First-principles data

Calculations on InGaAlP3 [Imm2] (+3% biaxial strain in the (001) plane, other dimensions held) with DFT-PBEsol yield a computed minimum direct band gap of 1.147 eV. With DFT-PBEsol, we obtain for CsRbO [F-43m] (-0.5% biaxial strain in the (001) plane) (remark: without LO-TO splitting) a highest-frequency Γ mode without LO–TO splitting of 159 cm-1. Calculations on Hf4AuAgAl6 [C2/m] with MACE-MPA-0 (machine-learned potential) yield a volume of 17.6 A^3/atom. With DFT-PBE, we obtain for hexagonal Co12Sm2P7 [P-6, No. 174] an a-axis lattice constant of 9.048 Å and a lattice parameter c of 3.611 Å.